{"formula": "monoclinic W4S3Te5", "sg": "Pm", "case": "ε_[010] = +2%, uniaxial", "xc": "rev-vdW-DF2", "volume [Å³ per atom]": 24.1}
{"formula": "tetragonal TlSe", "sg": "I4/mcm", "xc": "DFT-PBE", "B0 [GPa]": 21, "measured": "bulk modulus = 26.8 GPa (TlSe type (TlSe I), polycrystal, 298 K, high-pressure X-ray diffraction)"}
{"formula": "trigonal Cd2Zn2S3Se", "sg": "P3m1", "case": "biaxially strained by -1.5% in the (0001) plane", "xc": "PBE+U", "calculated band gap [eV]": 0.78}
{"formula": "trigonal HfSi3C3Sn", "sg": "P3m1", "xc": "rev-vdW-DF2", "density ρ [g/cm3]": 6.128, "⟨dNN⟩ [Å]": 2.050, "lattice parameter along the a axis [Å]": 3.158, "c [Å]": 26.19, "average Hf-site bond length (first coordination sphere) [Å]": 2.783}
{"formula": "hexagonal Mo3ZrS8", "sg": "P-6m2", "xc": "GFN1-xTB (tight binding)", "remark": "doubtful: it relaxed to a cell whose proportions differ from the given one's by over 8%", "elastic stiffness coefficient c33 [GPa]": 79.29, "elastic stiffness coefficient c44 [GPa]": 5.92, "Poisson's ratio from the Hill-averaged bulk and shear moduli": 0.327}
{"formula": "In3Na5O4", "sg": "Cm", "xc": "DFT-PBEsol", "ΔEf [eV/atom]": -0.91}
{"formula": "tetragonal Pb5STe4", "sg": "I4/mmm", "xc": "PET-OMat-S (machine-learned potential)", "remark": "without LO-TO splitting", "highest optical phonon frequency at Γ [cm⁻¹]": 185}
{"formula": "orthorhombic ScAlZrO5", "sg": "Amm2", "case": "at 6 gigapascals", "xc": "DFT-PBEsol", "conduction-band effective mass [m₀]": 1.84}
{"formula": "Ge2SbScSe5", "case": "sheet, biaxial strain ε∥ = +2%", "xc": "DFT-PBEsol", "strain energy [meV per atom]": 5.857, "average in-plane stress (tensile positive) [N/m]": 3.217}
{"formula": "orthorhombic SnGeHf2O8", "sg": "Cmm2", "case": "at 6 gigapascals", "xc": "PBE0", "calculated band gap [eV]": 5.01}
{"formula": "Ta2O5", "sg": "Pmmn", "case": "+2.25% uniaxial strain along [010], other dimensions held", "xc": "PET-OMAD-S (machine-learned potential)", "remark": "doubtful", "strain energy [meV per atom]": 7.789, "uniaxial stress (+ tensile, − compressive) [GPa]": 7.870}
{"formula": "orthorhombic LiLaCdAs2", "sg": "Pmmm", "case": "at 5 gigapascals", "xc": "optB86b-vdW", "remark": "doubtful", "electronic density of states near the Fermi level (within about 0.2 eV) [states/eV per atom]": 0.316}